{"formula": "O vacancy with extra H and F, near the a-Al2O3/a-InGaZnO4 interface", "case": "2.4 Å into the amorphous InGaZnO4 from interface 1", "xc": "HSE06 hybrid DFT", "remark": "one site in one model; a nearby site is lower; a lower state of another sort isn't counted; a lower structure may be missing; not checked against measurements", "binding energy (positive if bound) relative to a free H atom and a free F atom (charge +2 before and after) [eV]": 8.68, "binding energy (positive if bound) relative to a free H atom and a free F atom (Fermi level at the VBM of amorphous InGaZnO4) [eV]": 8.68, "binding energy (positive if bound) relative to a free H atom and a free F atom (Fermi level at mid-gap of amorphous InGaZnO4) [eV]": 8.68, "binding energy (positive if bound) relative to a free H atom and a free F atom (Fermi level at the CBM of amorphous InGaZnO4) [eV]": 8.68}
{"formula": "O vacancy with extra H and F, near the a-HfO2/a-InGa3Zn2O8 interface", "case": "0.2 Å into the amorphous HfO2 from interface 1", "xc": "HISS", "remark": "one site in one model; includes a wider rearrangement of the stack; a lower structure may be missing; not checked against measurements", "binding energy (positive if bound) relative to a free H atom and a free F atom (charge +2 before and after) [eV]": 7.48, "binding energy (positive if bound) relative to a free H atom and a free F atom (Fermi level at the VBM of amorphous InGa3Zn2O8) [eV]": 7.48, "binding energy (positive if bound) relative to a free H atom and a free F atom (Fermi level at mid-gap of amorphous InGa3Zn2O8) [eV]": 7.48, "binding energy (positive if bound) relative to a free H atom and a free F atom (Fermi level at the CBM of amorphous InGa3Zn2O8) [eV]": 7.48}
{"formula": "near-interfacial O vacancy with incorporated hydrogen and fluorine in the all-amorphous SiO2/InGaZnO4 heterostructure (model no. 2)", "case": "6.6 Å into the amorphous InGaZnO4 from interface 1", "xc": "HSE06 hybrid DFT", "remark": "one site in one model; not checked against measurements", "binding energy (positive if bound) relative to a free H atom and a free F atom (charge 0 before and after) [eV]": 7.44, "binding energy (positive if bound) relative to a free H atom and a free F atom (Fermi level at the CBM of amorphous InGaZnO4) [eV]": 8.04}
{"formula": "O vacancy with extra H and F, near the a-Al2O3/a-InGaZn4O7 interface", "case": "0.2 Å into the amorphous Al2O3 from interface 1", "xc": "HSE06 hybrid DFT", "remark": "one site in one model; a nearby site is lower; a lower state of another sort isn't counted; a lower structure may be missing; not checked against measurements", "binding energy (positive if bound) relative to a free H atom and a free F atom (charge +2 before and after) [eV]": 7.70, "binding energy (positive if bound) relative to a free H atom and a free F atom (Fermi level at the VBM of amorphous InGaZn4O7) [eV]": 7.70, "binding energy (positive if bound) relative to a free H atom and a free F atom (Fermi level at mid-gap of amorphous InGaZn4O7) [eV]": 7.70, "binding energy (positive if bound) relative to a free H atom and a free F atom (Fermi level at the CBM of amorphous InGaZn4O7) [eV]": 7.70}